DFT results

Task: estimate the DD-PBE0 on HSE06 geometries result for the tin-copper pair (Sn_Si–Cu_i) in alpha-quartz SiO2 (space group P3_221, trigonal) (charge +2, spin 1/2, about C1 symmetry, nucleus: Cu with 4 O at 1.87 to 2.22 Å, part of the defect and with the most spin).
Answer: spin density integrated over the atom's Voronoi cell 0.852 electrons

Task: estimate the r2SCAN+rVV10//rev-vdW-DF2 result for the reaction Ru(cod)(CO)3* → Ru(cod)(CO)2* + CO* on Ru(0001) precovered with 7.5 O per nm² (1.59 nm² cell, cod: 1,5-cyclooctadiene) (remark: the same calculation in rev-vdW-DF2 missed its lab check on clean surfaces' barriers; the barrier may be far too high, as the path may not begin at the reactant's lowest pose).
Answer: transition-state energy referenced to the vapor-phase reactant -3.03 eV

Q: What does rev-vdW-DF2 give for atomic Zr adsorbed on the Al-terminated (110) surface of D0₂₃ ZrAl3 (surface cell area 1.47 nm²)?
A: The work function Φ at 13.6 nm⁻² is 3.49 eV, the average Bader charge per adsorbate at a coverage of 13.6 nm⁻² is 0.22 e, the work function Φ at 16.3 nm⁻² is 3.58 eV and the average Bader charge per adsorbate at a coverage of 16.3 nm⁻² is 0.16 e.

Q: What does PBE0-D3(BJ)/SMD//B3LYP-D4 give for B–O bond cleavage in B(OH)F-OSi(OH)3 (a borosilicate glass cluster model) by H2PO4⁻ in aqueous solution (plus 3 explicit H2O, etchant conc. 1 M, proceeding associatively) (remark: this method missed its lab check)?
A: The G(reactant complex) − G(separated reactants) at 25 °C is -4.1 kJ mol⁻¹, the relative Gibbs energy of the intermediate adduct (25 °C, separated reactants taken as zero) is -25.2 kJ mol⁻¹, the free-energy change from the separated reactants to the second transition state (B–O bond scission accompanied by hydrogen transfer) at 25 °C is 17.0 kJ mol⁻¹ and the relative free energy of the product complex (PC) at 25 °C, with the sum of the isolated reactants set to zero is -13.4 kJ mol⁻¹.

Q: What does PBEsol on HSE06 geometries give for the chlorine-titanium pair (Cl_C–Ti_Si) in 4H-SiC (4H polytype, charge +2, spin 1/2, on the quasi-cubic site of C and the quasi-cubic site of Si, about Cs symmetry, nucleus: Ti with 4 C at 1.96 to 2.34 Å, 1 Cl at 2.42 Å and 1 Si at 2.62 Å, part of the defect and with the most spin) (remark: transition-metal guests' couplings missed their lab check; the orbital term is left out, and may be large)?
A: The dipolar hyperfine constant T for ⁴⁷Ti (A∥ = a_iso + 2T) is 8.30 MHz.

Q: What does HSE06 on r2SCAN geometries give for molybdenum interstitial migration in V2AlC (space group P6_3/mmc, hexagonal) (remark: not checked against measurements; a hybrid on so coarse a k-mesh is unreliable in a metal)?
A: The migration barrier within the (001) plane is 1.03 eV.

Task: estimate the LAK on r2SCAN geometries result for a Zn atom (bonded to 4 O; to 5 O without the defect; 3.01 Å from the defect) at an O vacancy holding two H (charge 0; as two H on metals; the missing O was bonded to 2 Ga and 1 Zn; nearest metals Ga at 1.8 Å, Zn at 2.0 Å, Zn at 3.0 Å, Zn at 3.1 Å and Ga at 3.2 Å) in a-Ga-Zn-O (cation ratio Ga:Zn = 1:1) (remark: such values missed their lab check; a learned potential made the glass; includes a lasting rearrangement of the glass).
Answer: zinc-67 quadrupolar coupling C_Q 36.6 MHz

Task: estimate the r2SCAN-D4//rev-vdW-DF2 result for solid Ag4(C10H17N2)4 (C10H17N2 has SMILES CC1(C)CC2CC(C)(C)[N-]C2=N1) (molecular crystal, space group Fddd, 2 formula units per primitive cell, an ordered model of a disordered crystal) (remark: the same calculation in rev-vdW-DF2 missed its lab check on differences between like compounds; melting and decomposition are ignored; this method overstates metal-organics' vapor pressures, on average over tenfold).
Answer: log10 of the vapor pressure in Pa at 25 °C -13.1, log10 of the vapor pressure in Pa at 275 °C 2.3, log10 of the vapor pressure in Pa at 325 °C 3.9, log10 of the vapor pressure in Pa at 375 °C 5.1 and temperature giving 1 Torr saturation vapor pressure over the solid 542 K

Q: What does r2SCAN give for the metal with the most spin at an O vacancy (charge +1) in a-Ga-Zn-O (cation ratio Ga:Zn = 5:1) (remark: not checked against measurements; a learned potential made the glass; this method's Ga and In couplings were 30 to 70% too small in two measured radicals; the isotropic part lacks core polarization; such forms are almost never the stable ones; some sites may ionize in a larger cell; some sites aren't minima in HSE06)?
A: The A_iso(⁶⁹Ga), averaged over 32 sites where that is Ga is 2329 MHz, the A_iso(⁶⁹Ga), minimum over 32 sites where that is Ga is 672 MHz, the maximum isotropic hyperfine coupling constant of ⁶⁹Ga over 32 sites where that is Ga is 4263 MHz, the variation (1σ) of the isotropic hyperfine coupling constant of the ⁶⁹Ga nucleus over 32 sites where that metal is Ga is 976 MHz and the isotropic ⁶⁹Ga hyperfine coupling (mean over the 25 sites where it's bonded to 3 O) is 2439 MHz.

Task: estimate the PBEsol ΔSCF on r2SCAN+rVV10 geometries result for a Cl atom (bonded to Hf of the surface; accepting an H bond from O) of reacted AlCl3 (split into AlCl2 (on Hf and O) and Cl (on Hf)) on hydroxylated m-HfO2(001) slab with 7.6 bridge-bonded OH per nm² of surface (coverage 0.95 × 10¹⁴ cm⁻²) (remark: its lab check passed, but had no case like this; other products may be lower).
Answer: Cl 2p3/2 BE (vs. E_vac of the adsorbate-free surface, one-point calibration to experiment) 202.73 eV

Q: What does r2SCAN ΔSCF on HSE06 geometries give for an N atom (bonded to 2 Si at 1.63 to 1.65 Å with an angle of 133°; 2.9 Å from the defect's centre; 0.3 Å into the amorphous Si3N4 from the interface) at interstitial H (charge +1; 2.2 Å into the Si from the interface) in a stack of Si3N4/Si(001) (remark: atoms' shifts narrowly missed their lab check; one small model of the interface)?
A: The N 1s core-level shift relative to the same atom in the defect-free structure is 0.76 eV.

Q: What does ωB97M-V//ωB97X-D3(BJ) give for the gas-phase reaction Si(CH3)3(OCH3) + CH3OH → Si(CH3)2(OCH3)2 + CH4 (remark: this method missed its lab check on activation energies)?
A: The enthalpy of the singlet transition state relative to the separated reactants at 298 K is 158.7 kJ mol⁻¹.